{"formula": "Pb7HgAl16Se16S16", "sg": "P2", "xc": "HSEsol", "crystal density [g cm⁻³]": 4.75}
{"formula": "Ga3Hf2Sc3", "sg": "P6_3/mcm, #193", "case": "non-spin-polarized", "xc": "DFT-r2SCAN", "volume per atom [Å³ per atom]": 20}